DFT results

wurtz-stannite AgCd2GaSe4(010) slab, Se termination above Ag, from the bulk band edges by r2SCAN+rVV10 => ionization potential 6.03 eV
orthorhombic In2TiO3(101) slab in Pnma, orthorhombic, In termination above In and O, from the bulk band edges by DFT-HSE06 => ionization potential 4.77 eV
tetragonal potassium hexabromoselenate(201) slab in P4/mnc, tetragonal, half a layer of Br termination above half a layer of Br, half a layer of K2Br2, half a layer of Br, Se, half a layer of Br and K2Br2, from the bulk band edges by DFT-HSE06 => ionization potential 6.98 eV
BiB2O4F in P32, (0001) surface, ending in O over 2 O, from the bulk band edges by DFT-HSE06 => ionization potential 7.34 eV
monoclinic BiGaAl2O6(001) slab in C2/c, monoclinic, O termination above O and Al, from the bulk band edges by DFT-HSE06 => ionization potential 7.19 eV
rhombohedral MgRhF6(10-11) slab in R-3, rhombohedral, half a layer of Mg termination above F, from the bulk band edges by DFT-r2SCAN => ionization potential 8.09 eV
triclinic CaCrP2O7(101) slab in P-1, triclinic, half a layer of O termination above Cr, from the bulk band edges by r2SCAN+U => ionization potential 5.25 eV
rhombohedral CsGdS2(10-11) slab in R-3m, rhombohedral, half a layer of Cs termination above S, from the bulk band edges by r2SCAN+rVV10 => ionization potential 4.26 eV
tetragonal Ga2AlSb3(116) slab in I-4m2, tetragonal, Ga2AlSb3 termination above Ga2AlSb3, from the bulk band edges by DFT-HSE06 => ionization potential 4.93 eV
tetragonal CdBeO2(101) slab in I-42d, tetragonal, half a layer of O termination above Cd, from the bulk band edges by DFT-HSE06 => ionization potential 6.19 eV
orthorhombic manganese silicon nitride(100) slab in Pna21, orthorhombic, N termination above MnSi, from the bulk band edges by DFT-HSE06 => ionization potential 5.45 eV
tetragonal double perovskite strontium zinc tungstate(101) slab, half a layer of Zn termination above O, from the bulk band edges by DFT-HSE06 => ionization potential 5.99 eV
monoclinic AgInSeS(010) slab in Cc, monoclinic, InSeS termination above Ag, from the bulk band edges by DFT-HSE06 => ionization potential 6.16 eV
La2GaN3 in C2/c, (010) surface, ending in 2 La over 2 N, from the bulk band edges by DFT-r2SCAN => ionization potential 2.43 eV
Ti2Pt2AlSb in I-42d, (112) surface, ending in AlSb over Pt, from the bulk band edges by DFT-r2SCAN => ionization potential 5.04 eV
CuAl3P2Se2 in P-4m2, (001) surface, ending in half a plane of Cu over Se, from the bulk band edges by DFT-r2SCAN => ionization potential 4.82 eV